r²SCAN run on HfZrO4 [Pc, No. 7], N_i defect, polar orthorhombic phase, alternating Hf/Zr (001) layers, charge state +1 (remark: such values missed their lab check) finished: initial-state O 1s binding-energy shift from the perfect crystal (one atom 1.4 Å from the defect's centre) = 2.18 eV, initial-state O 1s binding-energy shift from the perfect crystal (one atom 1.5 Å from the defect's centre) = 2.39 eV, initial-state O 1s binding-energy shift from the perfect crystal (one atom 2.4 Å from the defect's centre) = 0.07 eV, initial-state O 1s binding-energy shift from the perfect crystal (one atom 2.6 Å from the defect's centre) = 0.17 eV, initial-state O 1s binding-energy shift from the perfect crystal (mean over 3 atoms 2.9 Å from the defect's centre) = 0.16 eV, initial-state O 1s binding-energy shift from the perfect crystal (one atom 3.0 Å from the defect's centre) = 0.23 eV
r²SCAN+rVV10 run on SrTiO3 in the perovskite structure with 1 Sc and 1 F substituting for Ti and O, respectively, per 4 f.u., energetically preferred among sampled configurations, mechanically free, P1 structure (remark: not checked against measurements) finished: largest displacement of O from its ideal site = 0.47 Å, largest displacement of F from its ideal site = 0.43 Å
r²SCAN run on (20-25)/(20-25) symmetric tilt interface with common [1-210] axis between two grains of hcp Os (remark: not checked against measurements; a lower structure may exist; may depend on the cell's size) finished: work of separation to the crystal's plain, relaxed faces = 5.89 J/m²
B3LYP-D4/C-PCM run on the second transition state in the aqueous cleavage of the Ge-O bond of Ge(OH)3-OSi(OH)3 (a cluster model of SiGe's oxide) by H3PO4, 3 further explicit waters, etchant at 1 mol/L, associative path; at this point: H transfer finished: Ge-O distance (bond to the leaving group) = 2.012 Å, magnitude of the imaginary frequency = 534 cm-1
rev-vdW-DF2 run on cyclo[C(C(C)(CH2))CHCHC(CO)CHCH]* on Ru(10-11) finished: net Bader charge on the adsorbate = -1.69 e, work function change on adsorption (one adsorbate per 1.59 nm²) = -0.60 eV, highest harmonic wavenumber of the adsorbate = 3075 cm-1
r²SCAN+rVV10 run on GaAs (110) surface, otherwise clean, reaction H* → H(g) (desorption of a radical) at a surface Ga atom, one As neighbor left uncapped, A_cell = 1.35 nm² (remark: not checked against measurements) finished: desorption energy = 1.65 eV
transition-state theory on rev-vdW-DF2//r²SCAN+rVV10 (no better than guessing on published processes) run on clean p(2×2)-reconstructed Ge(100) surface with asymmetric dimers compared with amorphous SiO2 bearing 4.1 OH groups per nm², initial uptake of Ge2H6 with no inhibitor, precursor partial pressure 10 Pa (remark: this method missed its lab check on sticking probabilities; first steps on ideal surfaces, not a film's selectivity; one patch of a glass that a learned potential made; the limits are for a further step that takes 1 s or no time; the slab has a lower form; this approach missed its lab check on selectivity; uptake on bare Ge may be too low) finished: lower limit of log10 of the uptake rate on bare Ge over that on SiO2 (400 °C) = 6.9, lower limit of log10 of the uptake rate on bare Ge over that on SiO2 (500 °C) = 4.5, lower limit of log10 of the uptake rate on bare Ge over that on SiO2 (600 °C) = 2.7, upper limit of log10 of the uptake rate on bare Ge over that on SiO2 (400 °C) = 10.3, upper limit of log10 of the uptake rate on bare Ge over that on SiO2 (500 °C) = 9.3, upper limit of log10 of the uptake rate on bare Ge over that on SiO2 (600 °C) = 8.5
transition-state theory on r²SCAN+rVV10 run on clean (100) surface of TiN, reaction EtOH → C2H5O* + H* (by C-H scission, on the surface's metal atoms; EtOH = ethanol), supercell area 1.16 nm², p_gas = 10 Pa (remark: this method missed its lab check on sticking probabilities; with estimated vibrations) finished: Arrhenius activation energy of the reaction from the adsorbed state (250 °C) = 1.61 eV, log10 of the prefactor of the reaction from the adsorbed state in s⁻¹ (250 °C) = 12.6, log10 of the rate constant of the reaction from the adsorbed state in s⁻¹ (250 °C) = -2.9, log10 of the reverse rate constant in s⁻¹ (250 °C) = 1.2, log10 of the reaction probability per collision (250 °C) = -11.9
PBEsol on rescaled r²SCAN geometries run on Cu [Fm-3m, No. 225], Mg-B pair (Mg on Cu's site and interstitial B), supercell size: 108 sites (remark: not checked against measurements; the lone B has another site of nearly the same energy; only an order of magnitude, with no vibrational entropy) finished: log10 of the equilibrium pairing constant (the pairs' concentration over the product of the lone atoms', all per host atom, in dilute solution at 100 °C) = 3.4, log10 of the equilibrium pairing constant (the pairs' concentration over the product of the lone atoms', all per host atom, in dilute solution at 400 °C) = 2.3
RPBE//r²SCAN+rVV10 run on H-covered 4H-SiC(0001) with bilayer steps, apart from the reacting sites, reaction C3H8(g) → CH(CH3)2* + H* (dissociative adsorption; CH(CH3)2 goes to the Si atom and H to the C atom) at an atom of a step's edge and a top atom bonded to it (bare C and bare Si), 2.62 nm² slab cell (remark: not checked against measurements) finished: adsorption energy before reaction (negative if bound) = 0.16 eV, reaction energy (from the separated reactants to the product) = -1.75 eV
transition-state theory on rev-vdW-DF2//r²SCAN+rVV10 run on non-crystalline Si3N4 with 4.3 surface NH2 and 4.3 surface NH per square nanometer, reaction [C5H7O2]* + MoCp2H2 → H* + [C5H7O2]MoH(C5H5)2 (MoCp2H2 = bis(cyclopentadienyl)dihydridomolybdenum) at a full inhibitor layer of acetylacetone (enol) (bound by Hacac + NH2* → C5H7O2* + NH3; 3.4 per nm²), supercell area 1.16 nm², p_gas = 10 Pa (remark: not checked against measurements; a structure isn't fully relaxed; from a constrained structure, not a true saddle; its edge-sharing tetrahedra may be unusually reactive; one patch of a glass that a learned potential made; the final products' energy is unknown; the slab has a lower form; with estimated vibrations) finished: log10 of the net rate per site in s⁻¹, ignoring competing reactions (150 °C) = -69.9, log10 of the net rate per site in s⁻¹, ignoring competing reactions (250 °C) = -56.8, log10 of the net rate per site in s⁻¹, ignoring competing reactions (350 °C) = -47.9
r²SCAN+rVV10 run on amorphous SiO2 with 4.1×10¹⁴ OH/cm², tetrakis(dimethylamido)hafnium adsorbed on a full inhibitor layer of 2,2,6,6-tetramethyl-3,5-heptanedione (enol) (bound by Hthd + OH* → C11H19O2* + H2O; 1.4 per nm²), lateral cell area: 1.45 nm² (remark: one patch of a glass that a learned potential made; the reference layer relaxed to a lower form; the slab has a lower form) finished: shortest distance from the molecule's Hf to an inhibitor's H = 3.30 Å, height of the precursor's Hf above the undisturbed layer's top heavy atom = 0.3 Å, net Bader charge of the adsorbed molecule = 0.02 e
HSE06 (partly with r²SCAN force constants) + T-matrix and Boltzmann transport run on zinc-blende InP [F-43m], Si on P's site, charge -1, no free-carrier scattering (remark: the same calculation in r2SCAN missed its lab check on dopants that give free carriers; the defect's scattering is probably a little low; the change in the bonds probably reaches beyond the atoms calculated) finished: lattice thermal conductivity at 300 K (1e17 defects/cm³) = 71.7 W/(m K), lattice thermal conductivity at 300 K (1e18 defects/cm³) = 71.5 W/(m K), lattice thermal conductivity at 300 K (1e19 defects/cm³) = 69.3 W/(m K), lattice thermal conductivity at 300 K (1e20 defects/cm³) = 55.7 W/(m K), lattice thermal conductivity at 300 K (1e21 defects/cm³) = 30.0 W/(m K)
r²SCAN run on Ni2Al3 [P-3m1, No. 164], Cu_Al defect, Al site, Wyckoff position 2d finished: relaxation volume (180-site supercell) = -2.2 Å³, distance from the defect atom to the nearest Ni atom = 2.45 Å, Bader charge of the Cu defect atom = -0.38 e
rev-vdW-DF2 run on Pt(PF3)(ads) → Pt(ads) + PF3(ads) on PtSi(011) (Si termination, axis order b < a < c) finished: Pt-P distance in the transition state (breaking bond) = 3.18 Å, magnitude of the transition state's imaginary frequency (rigid slab) = 45 cm-1, net Bader charge on the adsorbate in the transition state = -0.89 e, zero-point correction to the forward barrier = -0.05 eV
B2GP-PLYP-D3(BJ)//ωB97X-D3(BJ) run on gas-phase dissociative electron attachment e⁻ + allyl → C2H3⁻ + CH2, parent molecule: allyl radical (remark: not checked against measurements) finished: thermochemical threshold energy at 0 K = 4.66 eV
HSE06 ΔSCF on r²SCAN+rVV10 geometries run on bare Si(100) p(2×2) surface with tilted dimers, F atom (bonded to Ta; F-Ta 1.88 Å; one of 3 alike) of intact adsorbed TaF5, surface coverage 0.85 nm⁻² (remark: not checked against measurements; partly dissociated, with a bond stretched by over 18%; less sure, as electrons probably drifted into a level that the hole pulls down) finished: core-level F 1s binding-energy shift (relative to F bonded to Ta in gaseous TaF5, 1.84 Å from its heavy neighbour) = -2.96 eV
PBE0-D3(BJ) run on gaseous NbCl5(NCMe), NCMe: acetonitrile finished: shortest Nb-Cl distance (centre to ligand) = 2.258 Å, longest Nb-Cl distance (centre to ligand) = 2.324 Å, Nb-N distance (centre to ligand) = 2.299 Å, intrinsic atomic orbital charge on the central Nb = 1.30 e, Bader charge on the central Nb = 2.52 e
harmonic transition-state theory on rev-vdW-DF2 run on Ru(CH3C(CH2)CH3)F4* → RuF4* + CH3C(CH2)CH3* on the Al-terminated RuAl(100) surface (remark: this method missed its lab check on barriers; only an estimate, as no saddle converged) finished: log10 of the forward rate constant in s⁻¹ (200 °C) = 4.6, log10 of the forward rate constant in s⁻¹ (300 °C) = 6.3, log10 of the forward rate constant in s⁻¹ (400 °C) = 7.5, log10 of the backward rate constant in s⁻¹ (300 °C, per site at unit coverages) = 9.3
LAK on r²SCAN geometries run on amorphous-phase InGaZnO4, O atom (bonded to 2 In and 2 Zn; 2.82 Å from the defect) at an O vacancy holding one H (charge +1; as H on metal; the missing O was bonded to 3 In and 1 Ga; nearest metals In at 2.1 Å, In at 2.2 Å, Ga at 2.3 Å, In at 2.3 Å and Ga at 3.3 Å) (remark: such values missed their lab check; a learned potential made the glass) finished: quadrupole coupling C_Q of ¹⁷O = 2.54 MHz
r²SCAN run on amorphous In-Ga-O with In:Ga = 1:2, O atom (bonded to 2 In and 1 Ga; 2.82 Å from the defect) at an O vacancy (charge 0; the missing O was bonded to 1 In and 2 Ga; nearest metals Ga at 1.4 Å, Ga at 2.0 Å, In at 2.1 Å, Ga at 3.4 Å and Ga at 3.4 Å) (remark: such values missed their lab check; a learned potential made the glass) finished: quadrupole coupling C_Q of ¹⁷O = 4.08 MHz, field-gradient asymmetry η = 0.25
r²SCAN+rVV10 run on amorphous Al2O3 with 7.2×10¹⁴ OH/cm², H2 adsorbed on a full inhibitor layer of hexamethyldisilazane (bound by SiMe3(NHSiMe3) + H* → SiC3H9* + SiC3H11N; 2.7 per nm²), lateral cell area: 1.11 nm² (remark: one patch of a glass that a learned potential made; the slab has a lower form) finished: shortest distance from the molecule's H to the surface's Si = 3.18 Å, net Bader charge of the adsorbed molecule = 0.00 e
PBEsol + defect scattering theory run on Ag [Fm-3m], Hf on Ag's site finished: residual resistivity in the dilute limit = 11.5 μΩ cm per at.%
CCSD(T)//ωB97X-D3(BJ) run on the gas-phase dissociative electron attachment e⁻ + VOF → VO + F⁻ (remark: not checked against measurements; some of this molecule's thresholds have a large triples correction) finished: thermochemical threshold energy at 0 K = 2.40 eV
B2GP-PLYP-D3(BJ)//ωB97X-D3(BJ) run on gas-phase dissociative ionization e⁻ + Ni(MeCp)(OH) → Ni(OH)⁺ + MeCp + 2 e⁻ (remark: not checked against measurements) finished: thermochemical threshold energy at 0 K = 11.85 eV
transition-state theory on HSE06-D3(BJ)//r²SCAN+rVV10 run on Cu2O(100) with 5.6 bridging OH per nm² (a model of copper's native oxide), MoCl5 adsorbed on a full inhibitor layer of butylphosphonic acid (bound by BuPO3H2 + OH* → PC4H10O3* + H2O; 5.6 per nm²), less one molecule per cell,, 1.43 nm² cell, gas at 10 Pa (remark: not checked against measurements; its electronic state is in doubt; the adsorbed precursor is ionized, so this holds only at about one per cell; the reference layer relaxed to a lower form; with estimated vibrations) finished: log10 of the equilibrium fractional coverage by the intact molecule, ignoring reactions (400 °C) = -6.3
RPBE//rev-vdW-DF2 run on the reaction Zr(N(CH3)2)2* + H* → Zr(N(CH3)2)* + HN(CH3)2* on Si-terminated ZrSi2(021) (axes c < a < b) (remark: the saddle is only one stage's, and another may be higher; DFT didn't follow the whole path) finished: activation barrier from the separately adsorbed reactants = 1.03 eV
HSE06 on r²SCAN geometries run on amorphous-phase Ga2O3, O atom (bonded to 3 Ga; 3.01 Å from the defect) at an O vacancy holding one H (charge -1; as H on metal; the missing O was bonded to 3 Ga; nearest metals Ga at 1.3 Å, Ga at 1.8 Å, Ga at 2.5 Å, Ga at 3.0 Å and Ga at 3.1 Å) (remark: such values missed their lab check; a learned potential made the glass; metals trap two of the electrons, and in HSE06 such forms are almost never as stable as charge +1) finished: quadrupole coupling C_Q of ¹⁷O = 5.81 MHz
ωB97M-V//ωB97X-D3(BJ) run on gas-phase dissociation Si(OMe)3(OiPr) → Si(OMe)2(OiPr) + OCH3 (remark: not checked against measurements) finished: bond dissociation energy at 0 K = 5.36 eV
HSE06 run on wurtzite BeO [P63mc], interstitial Cl (remark: a lower state may be missing; the guest may have taken a host atom's site; the host's gap may be too narrow; this method missed its lab check) finished: transition level above valence band (+1/-1) = 4.80 eV, transition level below conduction band (+1/-1) = 4.77 eV
transition-state theory on rev-vdW-DF2//r²SCAN+rVV10 run on amorphous WO3 with 4.1 OH per nm² (a model of tungsten's native oxide), reaction Hf(OiPr)4 → Hf(OiPr)3* + OiPr* (Hf(OiPr)4 = tetraisopropoxohafnium), 1.46 nm² cell, gas at 10 Pa (remark: this method missed its lab check on sticking probabilities; one patch of a glass that a learned potential made; with estimated vibrations) finished: log10 of the rate constant of the reaction from the adsorbed state in s⁻¹ (250 °C) = 5.8
HSE06 (partly with r²SCAN force constants) + T-matrix and Boltzmann transport run on cubic AlAs, Sb_Al defect, charge state +2, free-carrier scattering neglected, defect concentration 1 × 10²⁰ cm⁻³ (remark: the same calculation in r2SCAN missed its lab check on dopants that give free carriers; the defect's scattering is probably a little low; from a small supercell, whose images affect the defect strongly) finished: mean phonon-defect scattering rate (0.5 THz) = 0.030 ns⁻¹, mean phonon-defect scattering rate (1 THz) = 0.68 ns⁻¹, mean phonon-defect scattering rate (1.5 THz) = 6.0 ns⁻¹, mean phonon-defect scattering rate (2 THz) = 47 ns⁻¹, mean phonon-defect scattering rate (3 THz) = 75 ns⁻¹, mean phonon-defect scattering rate (4 THz) = 43 ns⁻¹